| Formula | Space group | System | Functional | Remark | Result |
|---|---|---|---|---|---|
| rhombohedral ordered Ga0.5Al0.5P | R3m | neutral phosphorus vacancy (next to 3 Al and 1 Ga), simulation box of 28 atoms | DFT-PBEsol | - | total spin moment per cell 0.999 μB; maximum spin magnetic moment on a single atom 0.185 μB |
| cubic SrBaNaO6Cl | F-43m | magnesium dopant on a sodium site, on 1 of 4 sublattice sites | DFT-PBEsol | doubtful | total spin moment per cell 0.402 μB; maximum spin magnetic moment on a single atom 0.020 μB |
| rhombohedral ordered AlP0.5As0.5 | R3m | neutral arsenic vacancy, simulation box of 28 atoms | DFT-PBEsol | doubtful | total spin moment per cell 0.999 μB |
| rhombohedral TaLaBa2O6 | R-3 | neutral tantalum interstitial, simulation box of 30 atoms | DFT (r2SCAN) | - | total spin moment per cell 1 μB; maximum spin magnetic moment on a single atom 0.178 μB |
| orthorhombic InSc2N3 | Immm | neutral scandium vacancy, simulation box of 30 atoms | AM05 | doubtful: the moment doesn't fit the electron count, so bands are partly filled on this k-mesh | total spin moment per cell 1.523 μB; maximum spin magnetic moment on a single atom 0.171 μB |
| trigonal SnGe7Si4 | P3m1 | neutral germanium vacancy (site 2 of 7), simulation box of 36 atoms | DFT (LDA) | doubtful | total spin moment per cell 0.300 μB; maximum spin magnetic moment on a single atom 0.046 μB |
| rhombohedral ordered Sn0.2Si0.8C | R3m | neutral carbon vacancy (site 4 of 5), simulation box of 40 atoms | r2SCAN0 | doubtful | total spin moment per cell 0.500 μB; maximum spin magnetic moment on a single atom 0.128 μB |
| rhombohedral ordered In0.2Al0.8N | R3m | neutral nitrogen vacancy (site 1 of 5), simulation box of 40 atoms | DFT-PBEsol | doubtful | total spin moment per cell 0.241 μB; maximum spin magnetic moment on a single atom 0.023 μB |
| ordered Hf0.4Zr0.6S2 | - | phosphorus dopant on a sulfur site (site 2 of 5) in a sheet, on 1 of 20 sublattice sites | r2SCAN+D3(BJ)-ATM | doubtful | total spin moment per cell 0.333 μB; maximum spin magnetic moment on a single atom 0.069 μB |
| CrPb2O5 | C2/m | neutral Pb interstitial, 32-atom cell | DFT-PBE | - | total spin moment per cell 2 μB; maximum spin magnetic moment on a single atom 0.388 μB |
| hexagonal LiO | P-62m | nitrogen dopant on an oxygen site (site 2 of 2), on 1 of 18 sublattice sites | MS2 | - | total spin moment per cell 1 μB; maximum spin magnetic moment on a single atom 0.438 μB |
| rhombohedral ordered In0.5Al0.5P0.5As0.5 | R3m | germanium dopant on a phosphorus site (next to 1 Al and 3 In), on 1 of 8 sublattice sites | DFT-PBEsol | doubtful: the moment doesn't fit the electron count, so bands are partly filled on this k-mesh | total spin moment per cell 0.542 μB; maximum spin magnetic moment on a single atom 0.084 μB |